- Ag2CuNi9 in #12: PBEsol+DMFT largest screened d-shell local moment in the paramagnetic phase 0.358 μ_B, maximum instantaneous local moment of a d shell 1.043 μ_B, quasiparticle mass enhancement factor m*/mb 2.522
- RhPtCuAl in Pmmm: PBEsol+DMFT largest screened d-shell local moment in the paramagnetic phase 0.064 μ_B, maximum instantaneous local moment of a d shell 1.122 μ_B, quasiparticle mass enhancement factor m*/mb 1.079